Calculated properties

Compound, Symmetry, Case, Method, Remark, Result
glassy InGaZnO4, -, "O atom (bonded to 1 In, 1 Ga and 1 Zn; to 1 In, 1 Ga and 2 Zn without the defect; 2.31 Å from the defect) at interstitial H (charge -1; as a hydroxyl; nearest metals In at 2.5 Å, In at 2.5 Å, In at 2.6 Å, Zn at 2.9 Å and Ga at 3.1 Å)", r²SCAN, "not checked against measurements; a learned potential made the glass; metals trap two of the electrons, and in HSE06 such forms are almost never as stable as charge +1; includes a lasting rearrangement of the glass; without the cell's charged background, about 0.2 eV higher per unit of positive charge; with the core hole its sign may differ", initial-state O 1s binding-energy shift (relative to its element's mean in the defect-free film) -0.11 eV; initial-state O 1s binding-energy shift (relative to the same atom without the defect) -0.29 eV
gaseous GeF2Br⁺, -, "singlet, cation of: bromodifluorogermyl radical", ωB97X-D3(BJ), -, harmonic wavenumber (mode 1 of 6 in ascending order) 144 cm-1; harmonic wavenumber (mode 2 of 6 in ascending order) 184 cm-1; harmonic wavenumber (mode 3 of 6 in ascending order) 223 cm-1; harmonic wavenumber (mode 4 of 6 in ascending order) 386 cm-1; harmonic wavenumber (mode 5 of 6 in ascending order) 825 cm-1; harmonic wavenumber (mode 6 of 6 in ascending order) 863 cm-1
baddeleyite-type hafnium(IV) oxide, -, "copper replacing hafnium (CuHf), net spin 1 μB at charge 0 and 2 μB at charge -1, in a metastable form at charge 0", DD-r2SCAN, the same atoms are lower as another defect; may be a broken-symmetry spin state; the spin is unsure; such values missed their lab check, "effective phonon energy (charge 0, along the 0/-1 configuration coordinate) 28 meV; relaxation energy (charge -1, from the geometry of charge 0) 1.26 eV; Huang Rhys factor (charge -1, from the geometry of charge 0) 35; effective phonon energy (charge -1, along the 0/-1 configuration coordinate) 31 meV; emission width at 0 K (electron capture at charge 0) 0.54 eV"
CH3CH(CH2)NCHCNC* dissociation to CH3C(CH2)NCHCNC* + H* on Ni-terminated δ-Ni2Si(100) (cell axes ordered b < a < c), -, -, rev-vdW-DF2, not checked against measurements, reaction energy (each species adsorbed separately) -0.17 eV
low quartz (silicon(IV) oxide), -, "tin–carbon defect pair (SnSi–CO), charge -1, spin 1/2, about C1 symmetry, nucleus: O with 2 Si at 1.59 to 1.62 Å, 2.76 Å from the atom with the most spin", r2SCAN on HSE06 geometries, in a test radical the isotropic part was over 25% off the all-electron value, isotropic ¹⁷O hyperfine coupling a -4.78 MHz; axial ¹⁷O hyperfine coupling b (A∥ = a + 2b) -1.50 MHz
zinc-blende GeSi, "F-43m, No. 216", "carbon replacing germanium (CGe), ordered model, neutral, 1e20 defects/cm³, 300 K, relaxation-time approximation", PBEsol (partly with r2SCAN force constants) + T-matrix and Boltzmann transport, "the same calculation in r2SCAN missed its lab check; the real, disordered material conducts heat much less well", phonon frequency (below which 50% of the heat is carried) 1.6 THz; phonon mean free path (below which 50% of the heat is carried) 970 nm
antipolar orthorhombic Pbca Hf0.5Zr0.5O2 with cation fractions of 6.25% scandium and 6.25% tantalum, -, "stress-free, one quasi-random Hf14Zr14Sc2Ta2O64 cell", r²SCAN, not checked against measurements, shortest edge of the pseudocubic cell 5.011 Å; middle edge of the pseudocubic cell 5.069 Å; longest edge of the pseudocubic cell 5.236 Å
"bare CoSi2(111), ending in a Si-Co-Si trilayer", -, "C atom (bonded to 3 H and N) of intact adsorbed MeNH2, coverage 0.91 per nm²", PBEsol ΔSCF on r2SCAN+rVV10 geometries, "its lab check passed, but had no case like this", "core-level C 1s binding energy (from the Fermi level, calibrated to one measured line) 286.16 eV"
cubic elemental rhodium (Rh), "Fm-3m, No. 225", "pair of substitutional aluminum (replacing rhodium) and interstitial oxygen atoms, 108-site supercell", RPBE on rescaled r2SCAN geometries, "not checked against measurements; the interaction reaches far, so further shells and periodic images may matter", "binding energy (of the most stable configuration found, positive if they attract) 0.799 eV"
a-InGaZnO (In:Ga:Zn = 1:2:1), -, "12 non-hydroxyl O atoms (those within 4 Å of the defect) at interstitial H (charge -1; as a hydroxyl; nearest metals Ga at 2.4 Å, In at 2.5 Å, Ga at 3.0 Å, In at 3.3 Å and Ga at 3.3 Å)", r²SCAN, "not checked against measurements; a learned potential made the glass; metals trap two of the electrons, and in HSE06 such forms are almost never as stable as charge +1; includes a lasting rearrangement of the glass; without the cell's charged background, about 0.2 eV higher per unit of positive charge", mean initial-state O 1s binding-energy shift (relative to the same atoms without the defect) -0.09 eV
amorphous TiSi2O6, -, "reaction Ti-O + H2O → Ti-OH + H-O of one molecule with one Ti-O bond, at one 1.81 Å bond picked as typical, with the attacked Ti bonded to 4 O, and the leaving O to 1 Si and 1 Ti at an angle of 155° to the bond", r2SCAN+rVV10, "barely checked against measurements; a learned potential made the glass; other bonds change too; probably about 0.2 eV too low, to judge by coupled cluster on molecules; the search is unsure in glasses with a metal; the attacked bond doesn't fully break", activation barrier (from the molecule's lowest state beside the bond) 0.80 eV
SiCl(CH3)3 + CH3OH → Si(CH3)3(OCH3) + HCl (gas-phase protonolysis), -, -, r2SCAN-D4//ωB97X-D3(BJ), the same calculation in ωB97M-V missed its lab check on activation energies, "activation enthalpy at 298 K (from separated reactants, singlet path) 88.2 kJ/mol"
"vacancy-compensated Ca-doped Pca2₁ HfO2, Ca on 3.12% of cation sites and vacancies on 1.56% of O sites", -, "(001) film at +2% biaxial strain, one quasi-random Hf31CaO63 cell, single domain, axis 1 the long one and 3 along the polarization as counted from fluorite", r²SCAN, not checked against measurements, piezoelectric constant e33 -2.02 C/m²; piezoelectric constant e31 -3.45 C/m²; piezoelectric constant e32 -1.99 C/m²; piezoelectric constant e15 -0.68 C/m²; piezoelectric constant e24 0.32 C/m²
polar orthorhombic (Pca21) ZrO2 with Al on 6.25% of the cation sites and compensating vacancies on 1.56% of the O sites, -, "(111) film at +2% biaxial strain, one quasi-random Zr30Al2O63 cell, uniform polarization reversal with oxygen crossing the cation planes, through Pbcm", GGA-PBEsol, the same calculation in r2SCAN+rVV10 missed its lab check; the polar phase is strongly distorted; real films switch at far lower fields, intrinsic coercive field from the path's steepest slope (forward) 13.5 MV/cm; intrinsic coercive field from the path's steepest slope (backward) 14.8 MV/cm
germanium (Ge), -, "phosphorus–nitrogen defect pair (PGe–NGe), at the measured lattice, charge 0, C3v symmetry, local vibrational mode: the highest of 3, 2-fold degenerate", r²SCAN, -, "share of the mode's kinetic energy (on the defect's N) 0.92; share of the mode's kinetic energy (on a Ge 1.94 Å from the defect's N, the highest in share of 3 such) 0.03; share of the mode's kinetic energy (on a Ge 1.94 Å from the defect's N, the 2nd highest in share of 3 such) 0.03; share of the mode's kinetic energy (on a Ge 1.94 Å from the defect's N, the 3rd highest in share of 3 such) 0.03"
the reaction RhH(PF3)4(g) + Al(N(CH3)2)3(g) → RhAl(s) + 4 PF3(g) + 3 CH3NCH2(g) + 2 H2(g), -, -, RPBE//rev-vdW-DF2, "this method missed its lab check, putting depositions too far uphill", electronic reaction energy 2.92 eV; reaction free energy with each gas at 1 bar (200 °C) -2.91 eV; reaction free energy with each gas at 1 bar (300 °C) -3.96 eV; reaction free energy with each gas at 1 bar (400 °C) -5.00 eV
single S atom adsorbed on a suspended 2H-WS2 monolayer, -, -, dielectric-dependent range-separated hybrid r2SCAN, -, most stable charge with Fermi level in mid gap 0.00 e; only stable charge 0.00 e
B in-diffusion saddle point at the (111)-oriented Cu surface, -, "2.0 B atoms/nm², between its most stable site on the surface and that up to 2.15 Å deep", rev-vdW-DF2, -, largest displacement of a host atom 1.01 Å; strain energy of the host lattice 1.29 eV
amorphous In2O3, -, "In atom (neighbours O at 2.04, 2.14 and 2.17 Å; nearest metal In at 3.27 Å; 1.9 Å from the defect) with the most spin in its sphere at an O vacancy (charge +1; the missing O was bonded to 4 In; nearest metals In at 1.9 Å, In at 2.2 Å, In at 2.2 Å, In at 2.7 Å and In at 4.0 Å)", LAK on r2SCAN geometries, not checked against measurements; a learned potential made the glass; it may ionize in a larger cell; the isotropic part lacks core polarization; this form is never the stable one in HSE06, isotropic ¹¹⁵In hyperfine coupling 3626 MHz; principal ¹¹⁵In hyperfine value (smallest in size) 3534 MHz; principal ¹¹⁵In hyperfine value (middle in size) 3539 MHz; principal ¹¹⁵In hyperfine value (largest in size) 3806 MHz
"silicon-rich a-SiN:H ([H] = 13 at.%, cell composition Si52N56H16)", -, "one H2O molecule, at one cell's lowest site, centred 2.13 Å from the nearest atom of the undisturbed glass, closest contact H to H 1.71 Å", r2SCAN+rVV10, "not checked against measurements; the glass is a bond-switching model; for the intact gas, which may also react with the glass", "solution energy (from the free gas, negative if bound) -0.73 eV; zero-point correction to the solution energy 0.08 eV"
SiO2 layer on Si0.75Ge0.25(001) strained to match silicon in-plane, -, "Si dangling bond (backed by two Si and one Ge, a model of the Pb1 centre) near the interface, 1.0 Å into the Si0.75Ge0.25 from interface 1, total charge 0, reaction: Si• + HF → Si-F + H", HSE, "one path at one site in one model; a route with other bond changes is lower; an end point may not be fully relaxed; more than one step, with one saddle converged; not checked against measurements", reverse barrier 1.25 eV
SiH2I adsorbed on Ru/Si-terminated CsCl-type RuSi(110) precovered with 6.2 CO per nm², -, 0.97 nm² cell, rev-vdW-DF2, -, shortest bond from adsorbate Si to surface Ru 2.39 Å; shortest bond from adsorbate Si to surface Si 2.82 Å; shortest bond from adsorbate H to surface Ru 1.77 Å; longest Si-H bond length within the adsorbate 1.67 Å; Si-I bond length within the adsorbate 2.48 Å
cubic zinc monoselenide (ZnSe), "F-43m, No. 216", "Se-site Te at the (111) ISF, charge 0", r²SCAN, -, Bader charge of Te (on the site nearest the fault plane) -0.62 e; distance from Te to its nearest atom (on the site nearest the fault plane) 2.594 Å; Bader charge of Te (far from the fault) -0.61 e; distance from Te to its nearest atom (far from the fault) 2.591 Å; relaxation volume (far from the fault) 10.9 Å³
gaseous Mo(CO)3(NH3)⁺, -, "doublet, cation of: amminetricarbonylmolybdenum", ωB97X-D3(BJ), -, Hirshfeld charge on the Mo atom 0.60 e; least positive Hirshfeld charge on one carbonyl ligand -0.01 e; most positive Hirshfeld charge on one carbonyl ligand 0.08 e; Hirshfeld charge on the ammine ligand 0.34 e; Hirshfeld spin population on the Mo atom 0.75; lowest Hirshfeld spin population on one carbonyl ligand 0.06